Formula; System; Method; ⟨dNN⟩ [Å]; Thickness excluding van der Waals radii [Å]; Distance from a substituted site to the nearest host atom in the film [Å]
AgInTiS3; (010) film, about 8 Å thick (on the ordered crystal's own axes), with Li for the outermost In; GGA-PBEsol; 2.367; 4.153; 2.330